## VS<sub>2</sub>N<sub>3</sub>Br<sub>2</sub> (space group P-1)
DFT-LDA results
computed largest E<sub>g</sub> near the Fermi energy: 0.594 eV
computed energy gap between occupied and unoccupied states: 0.594 eV

## Sr<sub>2</sub>Ni<sub>2</sub>As<sub>2</sub>N (010) (space group C2/m), 9.9-Å-thick slab
r2SCAN meta-GGA results
average nearest-neighbor distance: 2.158 Å
slab thickness d between the centres of the outermost atoms: 8.262 Å
shortest interatomic contact: 1.711 Å

## BaVF<sub>6</sub> (barium vanadium fluoride) (space group R-3m), In<sub>V</sub>, 12.5% In doping
AM05 results
total spin moment per cell: 6 Bohr magnetons
largest on-site spin moment: 0.804 Bohr magnetons

## Sr<sub>2</sub>MgIr<sub>4</sub>Sb<sub>3</sub> (strontium magnesium iridium antimonide) (space group P-4m2), Pb<sub>Sb</sub> (5-fold site), 1 out of 12
GGA-PBEsol results
substitutional energy: 1.2 eV

## GaAl<sub>3</sub>P<sub>3</sub>As (space group Pm), neutral V<sub>As</sub>, periodic cell with 32 atoms
WC results
remark: doubtful
total spin moment per cell: 0.392 Bohr magnetons
largest on-site spin moment: 0.087 Bohr magnetons

## intermetallic IrCo<sub>2</sub> (space group C2/m)
SevenNet-l3i5 (machine-learned potential) results
isotropic shear modulus μ (Hill approximation): 88.65 GPa
polycrystalline Young's modulus (Hill): 236.6 GPa
ν<sub>H</sub>: 0.335
speed of sound (longitudinal, polycrystalline): 5.073 km/s
S-wave velocity of the polycrystalline material: 2.529 km/s
Debye temperature from elastic constants: 365.2 K

## intermetallic Pd<sub>3</sub>Cu<sub>2</sub> (space group I4/mmm)
EAM (force field) results
K<sub>0</sub>: 158 GPa

## YSc4AlN6 (space group C2/m)
mTASK results
remark: doubtful
electron effective mass: 0.31 m_0

## K₂CeCu₂S₄ (potassium cerium copper sulfide) (space group C2/m, no. 12)
GGA-PBEsol results
V/N: 22 Å³/atom

## NaScBi2O6 (space group R3)
RS-DDH results
computed largest E<sub>g</sub> near the Fermi energy: 2.147 eV
computed energy gap between occupied and unoccupied states: 2.147 eV

## VMo<sub>3</sub>Ga<sub>2</sub>C<sub>2</sub> (vanadium molybdenum gallium carbide) (space group P3m1), neutral v<sub>C</sub> (next to 6 Mo), periodic cell with 32 atoms
r2SCAN meta-GGA results
mean outward relaxation of the nearest neighbours around the defect: -0.125 Å
maximum change in position of a host atom: 0.128 Å

## Ti2VSi2 (space group P4/mbm), (100) surface, 9.6 Å film
PET-OMat-S (machine-learned potential) results
γ<sub>surf</sub>: 2.5 J/m^2

## intermetallic Sc<sub>2</sub>Cu<sub>2</sub>Bi (101) (space group P4/mbm), 10.0-Å-thick slab
DFT-LDA results
remark: doubtful: it includes the strain energy of another functional's geometry
γ<sub>surf</sub>: 1.5 J/m^2

## intermetallic SrIrNiZn (11-20) (space group R3m), 6.3-Å-thick slab
HSE06 hybrid DFT results
remark: doubtful: it includes the strain energy of another functional's geometry
γ<sub>surf</sub>: 1.3 J/m^2

## Ru<sub>4</sub>GeSi<sub>3</sub> (110) (space group P4/mmm), 10.4-Å-thick slab
PET-OMat-S (machine-learned potential) results
γ<sub>surf</sub>: 1.4 J/m^2

## TiSnS<sub>3</sub>Se (110) (space group Imm2), 5.0-Å-thick slab
optB88-vdW results
mean density of states in a window of roughly ±0.2 eV centred on E<sub>F</sub>: 0.260 states/eV per atom

## Cs2LiCrBr6 (space group P-3m1)
r2SCAN-L results
largest on-site spin moment: 2.908 Bohr magnetons

## intermetallic TiNbMo<sub>4</sub>Ru<sub>2</sub> (11-20) (space group R-3m), 6.6-Å-thick slab
r2SCAN+D3(BJ)-ATM results
remark: doubtful: it includes the strain energy of another functional's geometry
γ<sub>surf</sub>: 2.9 J/m^2

## Au4InGa2, (10-11) film, about 11 Å thick (on the ordered crystal's own axes), with Sn for the outermost Ga
GGA-PBEsol results
mean density of states in a window of roughly ±0.2 eV centred on E<sub>F</sub>: 0.370 states/eV per atom

## Ni<sub>4</sub>AgS<sub>8</sub> (nickel silver sulfide) (space group F-43m)
PET-OMat-S (machine-learned potential) results
speed of sound (longitudinal, polycrystalline): 4.847 km/s
S-wave velocity of the polycrystalline material: 2.357 km/s
Debye temperature from elastic constants: 302.8 K

## CaPd2Sn, (001) film, about 11 Å thick (on the ordered crystal's own axes), with Cd for the outermost Ca
N12 results
computed energy band gap: 0.0 eV

## intermetallic Mg<sub>4</sub>Pt<sub>2</sub>Ga<sub>3</sub> (001) (space group C2/m), 10.9-Å-thick slab
GGA-PBEsol results
γ<sub>surf</sub>: 1.1 J/m^2

## CsCdN3O6 (space group R3), neutral N vacancy, 33-atom cell
r2SCAN meta-GGA results
total spin moment per cell: 1 Bohr magnetons
largest on-site spin moment: 0.377 Bohr magnetons

## MgLu2Ge2 (space group P4/mbm), (100) surface, 7.1 Å film
r2SCAN meta-GGA results
average nearest-neighbor distance: 2.725 Å
slab thickness d between the centres of the outermost atoms: 5.810 Å
shortest interatomic contact: 2.572 Å